Compound, Symmetry, System, Functional, Remark, Result
InAlF₆ (indium aluminum fluoride), R3̄, -, r²SCAN+rVV10, -, mean electron mass 0.61 m_e
tellurium in a 4-micron silicon layer with a doping density of 6×10^14 cm^-3, -, -, drift-diffusion with capture rates from HSE06-corrected PBE levels and PBE couplings, -, log10 of the dark current -18.6 A/cm²
Li₅ReO₆ (lithium rhenium oxide), C2/m, -, r²SCAN+rVV10, -, energy of formation -2.18 eV/atom
intermetallic TbNiBi(110), F4̄3m, -, "learned potential, on a structure that it relaxed and DFT didn't", -, "adsorption energy of H by a learned potential, which relaxed the structure -0.85 eV; adsorption energy of CH3 by a learned potential, which relaxed the structure -0.12 eV; adsorption energy of H less that of CH3 by a learned potential, which relaxed the structure -0.73 eV"
intermetallic LaRhCuSn₂(101), P4/nmm, -, RPBE, "on (101), nearest to Rh", barrier to splitting gaseous H2 in RPBE 0.18 eV; transition-state energy for splitting H2 in RPBE 0.10 eV; energy of H2's fragments side by side in RPBE -0.03 eV
Mg₂TiO₃ (magnesium titanium oxide), P6₃/mmc, (101̄3) facet, r2SCAN meta-GGA, may be polar, surface energy 1.94 J/m2
intermetallic Ag₃HgZn, P3m1, -, r2SCAN meta-GGA, -, net moment 0.00 μB/atom
C in Al6Ga30N36, -, -, VASP (PBE+U), -, level above the valence edge 1.004 eV; DLTS peak temperature 462 K; luminescence energy 2.22 eV; radiative electron capture coefficient 0.438 10⁻¹³ cm³/s
Th₂SbN₂(101), I4/mmm, -, r2SCAN meta-GGA, -, work function 3.99 eV
CeO, Fm-3m, (100) surface, DFT (PBE), -, work function 2.22 eV
Pb7PtI16, P-1, -, HSE06 hybrid DFT, -, calculated band gap 2.27 eV
Hf₃Mo₂C₄ (hafnium molybdenum carbide), C2/m, -, r2SCAN meta-GGA, -, calculated band gap 0.00 eV